DFT results

ordered Hg0.8Zn0.2Se (#160)
functional: hybrid DFT (HSE06)
computed band gap: 0.1 eV

RbCO2N4 (C2/c)
functional: r2SCAN+rVV10
bulk modulus: 26 GPa

zinc indium tin phosphide (ZnIn2SnP4) (#82)
functional: r2SCAN+rVV10
formation energy: -0.3 eV/atom

platinum nickel silicide (Pt2NiSi) (#62)
functional: DFT (r2SCAN)
volume: 13 Å³/atom

ordered Hf0.25Zr0.75N (#166), compare: mixture
functional: BEEF-vdW
formation energy in BEEF-vdW: -1.657 eV per atom
spread of the formation energy over BEEF-vdW's ensemble: 0.237 eV per atom
spread of the energy above the mixture of its competing phases: 11 meV per atom
share of the ensemble in which it lies below the mixture of its competing phases: 3 %

ordered Mg0.25Cd0.25Zn0.5Te (#121)
functional: DFT (r2SCAN)
density: 5.13 g/cm³
energy above competing phases: 16 meV/atom
cohesive energy: 2.53 eV/atom

intermetallic CaAuAl (#62)
functional: DFT (r2SCAN)
formation energy: -0.8 eV/atom

K2NiF4-type Sr2ZrO4(001)
functional: the study of adsorption in HSE06 (starting from r2SCAN's structures)
adsorption energy of F by HSE06: 0.69 eV

KCa2Si3O8(OH) (#2)
functional: DFT (r2SCAN)
bulk modulus: 92 GPa

Sr2MgTeO6(110) (#12)
functional: HSE06, as a correction to r2SCAN
remark: about 2.2 eV more on a face of like energy
electron affinity by HSE06: 0.72 eV
ionisation energy by HSE06: 5.45 eV

Tl2Te3 (Cc), (010) surface
functional: HSE06, as a correction to r2SCAN+rVV10
remark: a learned potential puts a cut that couldn't be used 0.07 J/m² lower
ionisation energy by HSE06: 4.64 eV
electron affinity by HSE06 at the most stable face: 3.91 eV

gallium monoxide (GaO) (#44)
functional: r2SCAN+rVV10
volume: 15 Å³/atom

intermetallic LaIrCu(101) (#74)
functional: DFT (r2SCAN)
work function: 2.7 eV

silver bismuth molybdenum oxide (AgBiMo2O8) (#12)
functional: r2SCAN+rVV10, averaged at 300 K
mean hole mass: 2.77 mₑ

intermetallic Fe53Rh (#155)
functional: DFT (r2SCAN)
formation energy: 0.1 eV/atom

calcium magnesium oxide (Ca2MgO3) (#164)
functional: DFT (r2SCAN)
shear modulus: 83 GPa
Young's modulus: 205 GPa

Ag2GeSe2S (#36)
functional: HSE06+D3
computed least direct gap: 1.46 eV
computed band gap with spin-orbit coupling: 1.17 eV
density: 5.66 g/cm³
energy above competing phases: 33 meV/atom

Ti2PSe2 (#166)
functional: r2SCAN+rVV10
bulk modulus: 54 GPa

potassium holmium telluride (KHoTe2) (#166)
functional: the study of doping limits (r2SCAN+rVV10, against HSE06's band edges)
p-type doping limit above the valence-band top: -0.44 eV
n-type doping limit below the conduction-band bottom: -0.74 eV

Sr2ZnP2 (Ibam)
functional: DFT (r2SCAN)
formation energy: -1.1 eV/atom

intermetallic ZrTaOs(013) (#74)
functional: DFT (r2SCAN)
work function: 4.0 eV

Ni2C6P2O9 (P-43m), (100) surface, no spin
functional: r2SCAN+rVV10
ionization potential: 6.6 eV

NbSe7F48 (#148)
functional: HSE06+D3
volume: 15 Å³/atom

forsterite (magnesium orthosilicate)
functional: DFT (r2SCAN)
remark: no self-trapped carrier was found
electron self-trapping energy: 0.00 eV
self-trapping energy of an electron on a metal or metalloid: 0.00 eV